Calculated properties

Formula & Symmetry & Case & Functional & Electron affinity [eV] \\
\hline
(110) Sr$_2$CaIn$_2$As$_4$ surface & C2/m & 8.1 Å film & hybrid DFT (HSE06) & 3.9 \\